Simulation summary

Mg5HgS2Te4 (P3m1) was studied in PET-OMat-S (machine-learned potential), where its modulus of rigidity (Hill average) equals 12.41 GPa, its Hill Young's modulus EH equals 33.61 GPa, its elastic stiffness constant C11 equals 55.43 GPa, its elastic stiffness constant C12 equals 30.73 GPa, its elastic stiffness constant C13 equals 29.16 GPa and its elastic stiffness constant C33 equals 55.07 GPa. AuCuGa2Se4 (I-4) was studied in SevenNet-l3i5 (machine-learned potential), where its modulus of rigidity (Hill average) equals 16.55 GPa, its Hill Young's modulus EH equals 45.26 GPa, its elastic stiffness constant C11 equals 72.60 GPa, its elastic stiffness constant C12 equals 49.58 GPa, its elastic stiffness constant C13 equals 49.01 GPa and its elastic stiffness constant C33 equals 70.63 GPa. Within PET-OMAD-S (machine-learned potential), Ti2Nb4N3 (Cm) is found to have a modulus of rigidity (Hill average) of 104.6 GPa, a Hill Young's modulus EH of 270.3 GPa, a Poisson's ratio (Voigt–Reuss–Hill average) of 0.293, a speed of sound (longitudinal, polycrystalline) of 6.966 km/s, a transverse acoustic velocity vT in polycrystalline form of 3.772 km/s and a θD^el of 535.9 K. Within PET-OMat-S (machine-learned potential), Co2FeGa (P4/mmm) is found to have a modulus of rigidity (Hill average) of 81.81 GPa, a Hill Young's modulus EH of 212.9 GPa, an elastic stiffness constant C11 of 311.6 GPa, an elastic stiffness constant C12 of 76.95 GPa, an elastic stiffness constant C13 of 148.8 GPa and an elastic stiffness constant C33 of 232.1 GPa. CsK2I3 (P-3m1, No. 164) was studied in PET-MAD-S 1.6+D3(BJ) (machine-learned potential), where its modulus of rigidity (Hill average) equals 6.37 GPa, its Hill Young's modulus EH equals 16.24 GPa, its elastic stiffness constant C11 equals 19.35 GPa, its elastic stiffness constant C12 equals 5.52 GPa, its elastic stiffness constant C13 equals 10.17 GPa and its elastic stiffness constant C33 equals 18.41 GPa. K3AuI2 (I4/mmm) was studied in DFT (PBEsol), where its modulus of rigidity (Hill average) equals 5.85 GPa, its Hill Young's modulus EH equals 15.13 GPa, its elastic stiffness constant C11 equals 19.87 GPa, its elastic stiffness constant C12 equals 13.61 GPa and its elastic stiffness constant C13 equals 3.23 GPa. Al2ZnSnN4 (Pm) was studied in MACE-MPA-0+D3(BJ) (machine-learned potential), where its modulus of rigidity (Hill average) equals 79.93 GPa, its Hill Young's modulus EH equals 208.5 GPa, its Poisson's ratio (Voigt–Reuss–Hill average) equals 0.304, its speed of sound (longitudinal, polycrystalline) equals 7.504 km/s, its transverse acoustic velocity vT in polycrystalline form equals 3.981 km/s and its θD^el equals 576.9 K. Within PET-OMat-S (machine-learned potential), YZrPt (P4/nmm, No. 129) is found to have a modulus of rigidity (Hill average) of 23.60 GPa, a Hill Young's modulus EH of 64.76 GPa, an elastic stiffness constant C11 of 109.2 GPa, an elastic stiffness constant C12 of 50.65 GPa, an elastic stiffness constant C13 of 82.53 GPa and an elastic stiffness constant C33 of 151.6 GPa. Within MEAM (force field), MnFe3Co2Ni2 (C222, No. 21) is found to have a modulus of rigidity (Hill average) of 66.12 GPa, a Hill Young's modulus EH of 177.5 GPa, a maximum phonon frequency at Γ (simulation cell) of 296.6 1/cm, an energy of mixing ΔE_mix (reference states: Mn2CoNi and Fe2CoNi, both in space group I-4m2) of 0.515 meV/atom, a Poisson's ratio (Voigt–Reuss–Hill average) of 0.343 and a speed of sound (longitudinal, polycrystalline) of 5.777 km/s. Ba2SeH2 (I4/mmm, No. 139) was studied in MACE-MPA-0 (machine-learned potential), where its modulus of rigidity (Hill average) equals 19.29 GPa, its Hill Young's modulus EH equals 49.23 GPa, its elastic stiffness constant C11 equals 75.85 GPa, its elastic stiffness constant C12 equals 12.23 GPa, its elastic stiffness constant C13 equals 20.58 GPa and its elastic stiffness constant C33 equals 71.52 GPa. Within PET-OMat-S (machine-learned potential), Ti5Mn3Ge4 (C2/m, No. 12) is found to have a modulus of rigidity (Hill average) of 68.33 GPa, a Hill Young's modulus EH of 175.4 GPa, a maximum phonon frequency at Γ (simulation cell) of 328.1 1/cm, a Poisson's ratio (Voigt–Reuss–Hill average) of 0.284, a speed of sound (longitudinal, polycrystalline) of 5.918 km/s and a transverse acoustic velocity vT in polycrystalline form of 3.252 km/s. Within DFT (r2SCAN), IrRh5Co4 (Cmmm, No. 65) (remark: not the ground state; doubtful) is found to have a modulus of rigidity (Hill average) of 101.1 GPa, a Hill Young's modulus EH of 263.1 GPa, a maximum phonon frequency at Γ (simulation cell) of 241.8 1/cm, an energy of mixing ΔE_mix (reference states: Rh3Co2 and Ir3Co2, both in space group I4/mmm) of 8.599 meV/atom, a Poisson's ratio (Voigt–Reuss–Hill average) of 0.301 and a speed of sound (longitudinal, polycrystalline) of 5.434 km/s. Within DFT (PBEsol), rhombohedral BaTiO3 is found to have a modulus of rigidity (Hill average) of 59.82 GPa, a Hill Young's modulus EH of 154.6 GPa, an elastic stiffness constant C11 of 267.4 GPa, an elastic stiffness constant C12 of 79.47 GPa and an elastic stiffness constant C13 of 43.41 GPa. Experimentally, BaTiO3 (P4mm) has a Young's modulus of 113 GPa (piezoelectric ceramic). Experimentally, BaTiO3 (tetragonal, P4mm) has a shear modulus of 67 GPa (polycrystal, 293 K). rock-salt ZnO (Fm-3m) was studied in DFT (PBEsol), where its modulus of rigidity (Hill average) equals 69.47 GPa, its Hill Young's modulus EH equals 185.8 GPa, its elastic stiffness constant C11 equals 259.3 GPa, its elastic stiffness constant C12 equals 155.0 GPa, its elastic stiffness constant C44 equals 84.19 GPa and its maximum phonon frequency at Γ (simulation cell) equals 454.6 1/cm. Measurements on ZnO (P63mc) find a Young's modulus of 123 GPa. Measurements on ZnO (zincite, P63mc) find a shear modulus of 44.2 GPa (polycrystal, 298 K, 99% dense, ultrasonic interferometry). Hf2InAl (I-4m2) was studied in MACE-MPA-0 (machine-learned potential), where its modulus of rigidity (Hill average) equals 45.58 GPa, its Hill Young's modulus EH equals 120.0 GPa, its elastic stiffness constant C11 equals 149.7 GPa, its elastic stiffness constant C12 equals 133.1 GPa, its elastic stiffness constant C13 equals 57.24 GPa and its elastic stiffness constant C33 equals 187.0 GPa. Within PET-OMat-S (machine-learned potential), Hf3Zn2Ga (P-3m1, No. 164) is found to have a modulus of rigidity (Hill average) of 20.82 GPa, a Hill Young's modulus EH of 58.78 GPa, an elastic stiffness constant C11 of 172.2 GPa, an elastic stiffness constant C12 of 91.27 GPa, an elastic stiffness constant C13 of 70.29 GPa and an elastic stiffness constant C33 of 191.9 GPa. Sr2AuP (R3m, No. 160) was studied in PET-MAD-S 1.6 (machine-learned potential), where its modulus of rigidity (Hill average) equals 16.88 GPa, its Hill Young's modulus EH equals 44.33 GPa, its total energy with respect to the Fm-3m structure equals 17.55 meV/atom, its Poisson's ratio (Voigt–Reuss–Hill average) equals 0.313, its speed of sound (longitudinal, polycrystalline) equals 3.421 km/s and its transverse acoustic velocity vT in polycrystalline form equals 1.784 km/s. Within MACE-MPA-0 (machine-learned potential), Ca2Zn3STe4 (R3m, No. 160) is found to have a modulus of rigidity (Hill average) of 11.58 GPa, a Hill Young's modulus EH of 31.51 GPa, an elastic stiffness constant C11 of 55.64 GPa, an elastic stiffness constant C12 of 27.31 GPa, an elastic stiffness constant C13 of 24.19 GPa and an elastic stiffness constant C33 of 77.94 GPa. Within SevenNet-0 (machine-learned potential), MoRh2 (P6_3/mmc, No. 194) is found to have a modulus of rigidity (Hill average) of 44.14 GPa, a Hill Young's modulus EH of 125.2 GPa, an elastic stiffness constant C11 of 361.4 GPa, an elastic stiffness constant C12 of 276.2 GPa, an elastic stiffness constant C13 of 158.0 GPa and an elastic stiffness constant C33 of 382.6 GPa. Within PET-OMat-S (machine-learned potential), LuScO2S (P4mm) is found to have a modulus of rigidity (Hill average) of 31.69 GPa, a Hill Young's modulus EH of 85.99 GPa, an elastic stiffness constant C11 of 191.8 GPa, an elastic stiffness constant C12 of 56.86 GPa, an elastic stiffness constant C13 of 62.05 GPa and an elastic stiffness constant C33 of 156.9 GPa. InGaAlPTe3 (Cm, No. 8) was studied in DFT (PBEsol), where its modulus of rigidity (Hill average) equals 22.38 GPa, its Hill Young's modulus EH equals 56.70 GPa, its maximum phonon frequency at Γ (simulation cell) equals 377.8 1/cm, its energy of mixing ΔE_mix (reference states: Ga2AlPTe3 and In2AlPTe3, both in space group Cm) equals 0.167 meV/atom, its Poisson's ratio (Voigt–Reuss–Hill average) equals 0.267 and its speed of sound (longitudinal, polycrystalline) equals 3.690 km/s. Within PET-OMat-S (machine-learned potential), YCuRh2C (P4/mmm, No. 123) is found to have a modulus of rigidity (Hill average) of 29.17 GPa, a Hill Young's modulus EH of 82.66 GPa, an elastic stiffness constant C11 of 258.6 GPa, an elastic stiffness constant C12 of 151.5 GPa, an elastic stiffness constant C13 of 124.5 GPa and an elastic stiffness constant C33 of 198.5 GPa. CaCd2ZnS4 (R3m, No. 160) was studied in HISS (remark: doubtful: the cell is unstable against strain in DFT), where its modulus of rigidity (Hill average) equals 8.85 GPa, its Hill Young's modulus EH equals 25.30 GPa, its elastic stiffness constant C11 equals 83.50 GPa, its elastic stiffness constant C12 equals 46.93 GPa, its elastic stiffness constant C13 equals 41.19 GPa and its elastic stiffness constant C33 equals 106.7 GPa. Within PET-MAD-S 1.6 (machine-learned potential), In4GaN3As2 (R3m) is found to have a modulus of rigidity (Hill average) of 29.26 GPa, a Hill Young's modulus EH of 79.07 GPa, an elastic stiffness constant C11 of 119.3 GPa, an elastic stiffness constant C12 of 66.01 GPa, an elastic stiffness constant C13 of 64.13 GPa and an elastic stiffness constant C33 of 182.3 GPa.